{"formula": "the reaction CH3CHC(O)CHCHCHC* → CH2CHC(O)CHCHCHC* + H* on Rh(111)", "xc": "harmonic transition-state theory on RPBE//rev-vdW-DF2", "log₁₀ of the forward rate constant kf (s⁻¹) at 200 °C": 5.1, "log₁₀ of the forward rate constant kf (s⁻¹) at 300 °C": 6.3, "log₁₀ of the forward rate constant kf (s⁻¹) at 400 °C": 7.2, "log10 of the reverse rate constant in s⁻¹ at 300 °C, per site at unit coverages": 6.9}
{"formula": "the reaction SiH4* → SiH3* + H* on Si-terminated C54-TiSi2(111) precovered with 17.6 Ti per nm²", "case": "1.36 nm² cell", "xc": "harmonic transition-state theory on optB88-vdW//rev-vdW-DF2", "remark": "the same calculation in rev-vdW-DF2 missed its lab check on clean surfaces' barriers; an adsorbed state may be short-lived; it may split as it lands; the program warned about an electronic state; the saddle is mainly another motion than the bond's breaking", "log₁₀ of the forward rate constant kf (s⁻¹) at 200 °C": 12.0, "log₁₀ of the forward rate constant kf (s⁻¹) at 300 °C": 12.0, "log₁₀ of the forward rate constant kf (s⁻¹) at 400 °C": 12.0}